## Zr2Pd2GaBi (I-42d)
r²SCAN results
square of the largest thickness-shear coupling factor k: 0.3 %
max. e31,f (clamped film): 0.20 C m⁻²
largest energy harvesting figure of merit e31,f²/ε: 0.18 GPa

## Na2CdGe2S6 (Cc)
r²SCAN results
square of the largest thickness-shear coupling factor k: 7.1 %
max. e31,f (clamped film): 0.29 C m⁻²
largest energy harvesting figure of merit e31,f²/ε: 0.98 GPa

## Ca2Sn3O8 (No. 186)
r²SCAN results
square of the largest thickness-shear coupling factor k: 3.8 %
max. e31,f (clamped film): 0.65 C m⁻²
largest energy harvesting figure of merit e31,f²/ε: 6.0 GPa

## CsB3O5 (No. 19)
r²SCAN results
square of the largest thickness-shear coupling factor k: 0.9 %
max. e31,f (clamped film): 0.13 C m⁻²
largest energy harvesting figure of merit e31,f²/ε: 0.29 GPa

## ordered Mg0.5Hg0.5S (No. 122)
r²SCAN results
square of the largest thickness-shear coupling factor k: 6.0 %
max. e31,f (clamped film): 0.46 C m⁻²
largest energy harvesting figure of merit e31,f²/ε: 1.9 GPa

## CrNbO4 (No. 109)
r2SCAN+U and HSE06 results
square of the largest thickness-shear coupling factor k: 3.0 %
max. e31,f (clamped film): 1.43 C m⁻²
largest energy harvesting figure of merit e31,f²/ε: 4.6 GPa

## AgCd2GaSe4 (No. 121)
r2SCAN+rVV10 and r2SCAN results
square of the largest thickness-shear coupling factor k: 3.1 %
max. e31,f (clamped film): 0.27 C m⁻²
largest energy harvesting figure of merit e31,f²/ε: 0.8 GPa

## HSO3F (No. 19)
r2SCAN+rVV10 and r2SCAN results
square of the largest thickness-shear coupling factor k: 0.0 %
max. e31,f (clamped film): 0.01 C m⁻²
largest energy harvesting figure of merit e31,f²/ε: 0.01 GPa

## AgAuF6 (P312)
r²SCAN results
square of the largest thickness-shear coupling factor k: 2.3 %
max. e31,f (clamped film): 0.25 C m⁻²
largest energy harvesting figure of merit e31,f²/ε: 0.69 GPa

## GeSiON2 (Cm)
r²SCAN results
square of the largest thickness-shear coupling factor k: 1.5 %
max. e31,f (clamped film): 0.38 C m⁻²
largest energy harvesting figure of merit e31,f²/ε: 2.6 GPa

## LaNiTeO6 (No. 5)
r2SCAN+U and HSE06 results
square of the largest thickness-shear coupling factor k: 5.2 %
max. e31,f (clamped film): 1.06 C m⁻²
largest energy harvesting figure of merit e31,f²/ε: 7.5 GPa

## AgMg2AlTe4 (I-42m)
r2SCAN+rVV10 and r2SCAN results
square of the largest thickness-shear coupling factor k: 1.4 %
max. e31,f (clamped film): 0.15 C m⁻²
largest energy harvesting figure of merit e31,f²/ε: 0.3 GPa

## Ca4Bi6O13 (No. 38)
r²SCAN results
square of the largest thickness-shear coupling factor k: 4.6 %
max. e31,f (clamped film): 0.80 C m⁻²
largest energy harvesting figure of merit e31,f²/ε: 5.1 GPa

## GeSb2Te4 (No. 160)
r2SCAN+rVV10 and r2SCAN results
square of the largest thickness-shear coupling factor k: 2.9 %
max. e31,f (clamped film): 0.80 C m⁻²
largest energy harvesting figure of merit e31,f²/ε: 0.6 GPa

## BaCu2SiSeS3 (No. 1)
r²SCAN results
square of the largest thickness-shear coupling factor k: 12.3 %
max. e31,f (clamped film): 0.64 C m⁻²
largest energy harvesting figure of merit e31,f²/ε: 4.4 GPa

## Cd4OS3 (No. 31)
r²SCAN results
square of the largest thickness-shear coupling factor k: 9.1 %
max. e31,f (clamped film): 0.68 C m⁻²
largest energy harvesting figure of merit e31,f²/ε: 4.8 GPa

## Ca3GeSe4 (Pmm2)
r2SCAN+rVV10 and r2SCAN results
square of the largest thickness-shear coupling factor k: 9.5 %
max. e31,f (clamped film): 1.19 C m⁻²
largest energy harvesting figure of merit e31,f²/ε: 4.5 GPa

## PtCrTaO6 (No. 102)
PBEsol+U results
square of the largest thickness-shear coupling factor k: 0.1 %
max. e31,f (clamped film): 0.09 C m⁻²
largest energy harvesting figure of merit e31,f²/ε: 0.1 GPa

## Cu4ZnFeGe2S8 (No. 38)
r2SCAN and HSE06 results
square of the largest thickness-shear coupling factor k: 0.0 %
max. e31,f (clamped film): 0.05 C m⁻²
largest energy harvesting figure of merit e31,f²/ε: 0.04 GPa

## AgInTeSe (No. 9)
r2SCAN+rVV10 and r2SCAN results
square of the largest thickness-shear coupling factor k: 2.0 %
max. e31,f (clamped film): 0.23 C m⁻²
largest energy harvesting figure of merit e31,f²/ε: 0.5 GPa

## Zn2Al2S5 (P21)
r²SCAN results
square of the largest thickness-shear coupling factor k: 1.0 %
max. e31,f (clamped film): 0.22 C m⁻²
largest energy harvesting figure of merit e31,f²/ε: 0.7 GPa

## MgGa2Te3Se (P1)
r2SCAN+rVV10 and r2SCAN results
square of the largest thickness-shear coupling factor k: 0.6 %
max. e31,f (clamped film): 0.13 C m⁻²
largest energy harvesting figure of merit e31,f²/ε: 0.18 GPa

## La5InSe8 (No. 82)
r2SCAN+rVV10 and r2SCAN results
square of the largest thickness-shear coupling factor k: 3.2 %
max. e31,f (clamped film): 0.61 C m⁻²
largest energy harvesting figure of merit e31,f²/ε: 1.6 GPa

## LaCr3(BO3)4 (No. 155)
r2SCAN+U and HSE06 results
square of the largest thickness-shear coupling factor k: 9.0 %
max. e31,f (clamped film): 1.34 C m⁻²
largest energy harvesting figure of merit e31,f²/ε: 19.0 GPa